Hf(OtBu)4 adsorbed on hydroxylated monoclinic HfO2(-111), with 2.3 terminal OH and 2.3 bridging OH per nm², non-dissociative adsorption, θ = 0.57 nm⁻²
functional: r2SCAN+rVV10
remark: not checked against measurements
adsorption energy E_ads (negative = exothermic): -3.16 eV